Simulation summary

| crystal | system | theory | remark | result |
|---|---|---|---|---|
| unsupported (010) nanosheet comprising 6 cationic layers of antipolar Pbca-Hf$_{0.5}$Zr$_{0.5}$O$_{2}$ | Miller indices referred to a 10.0 × 5.2 × 5.1 Å cell, alternating Hf and Zr planes, clean surface | r²SCAN+rVV10 | not checked against measurements; the k-mesh can miss a band edge | depth of the bulk conduction band minimum below the higher of the two surface vacuum levels 4.63 eV; electron affinity from the bulk CBM at the surface with the lower vacuum level 3.73 eV |
| a free-standing (110) film of 8 cation layers cut from monoclinic (P21/c) ZrO2 | with 3 HF taken up on each face per 39 Å² cell | r²SCAN+rVV10 | not checked against measurements; sensitive to the arrangement of H; the k-mesh can miss a band edge | bulk-referenced electron affinity (average of the two surfaces) 3.87 eV |
| Pbcn GeO$_{2}$ (110) slab model (α-PbO$_{2}$ prototype, 4 cation layers, no substrate) | 4.3 x 5.3 x 4.8 Å reference cell for hkl, uncovered surfaces | r²SCAN+rVV10 | not checked against measurements; the k-mesh can miss a band edge | bulk-referenced electron affinity (average of the two surfaces) 5.52 eV |
| a free-standing (101) film of 10 cation layers cut from rutile (P42/mnm) TiO2 | bare | one-shot HSE06 on r²SCAN+rVV10 orbitals and geometries | not checked against measurements; one-shot gaps come out too wide in this compound; the k-mesh can miss a band edge | bulk-referenced electron affinity (average of the two surfaces) 3.79 eV |
| a free-standing (101) film of 5 cation layers cut from tetragonal (P42/nmc) HfO2 | indexed on a 3.6 × 3.6 × 5.2 Å cell, with 1 × (O replaced by 2 Cl) on each face per 45 Å² cell | one-shot HSE06 on r²SCAN+rVV10 orbitals and geometries | not checked against measurements; the k-mesh can miss a band edge | bulk-referenced electron affinity (average of the two surfaces) 3.05 eV |
| unsupported ultrathin film of alpha-phase Ga$_{2}$O$_{3}$ (corundum, R$\bar{3}$c) consisting of 6 cation layers parallel to (0001) | indexing cell 5.0 Å × 5.0 Å × 13.4 Å, H$_{2}$O uptake of 1 per 22 Å² per side | one-shot HSE06 on r²SCAN+rVV10 orbitals and geometries | not checked against measurements; sensitive to the arrangement of H; the k-mesh can miss a band edge | bulk-referenced electron affinity (average of the two surfaces) 4.19 eV |
| a free-standing (0001) film of 4 cation layers cut from layered hexagonal (P63/mmc) AlN | indexed on a 3.3 × 3.3 × 4.1 Å cell, bare | one-shot HSE06 on r²SCAN+rVV10 orbitals and geometries | not checked against measurements; the k-mesh can miss a band edge | bulk-referenced electron affinity (average of the two surfaces) 0.82 eV |
| free-standing wz-ZnO(10$\bar{1}$0) (bulk space group P6_3mc, thickness of 6 cation layers) | 2×1 cell, with 1 × (O replaced by 2 Cl) on each face per 34 Å² cell | one-shot HSE06 on r²SCAN+rVV10 orbitals and geometries | not checked against measurements; the k-mesh can miss a band edge | bulk-referenced electron affinity (average of the two surfaces) 5.62 eV |